| crystal | system | functional | mean bond length ⟨Cd–Br⟩ [Å] | average Cd–OH₂ bond length [Å] | number of hydrogen bonds donated to outer-sphere water molecules | hydrogen-bond number NHB (donor: outer waters, acceptor: solute) |
|---|---|---|---|---|---|---|
| aqueous [CdBr(H2O)5]⁺ | octahedral, singlet | B3LYP-D4/C-PCM with 12 explicit outer waters | 2.695 | 2.383 | 10 | 7 |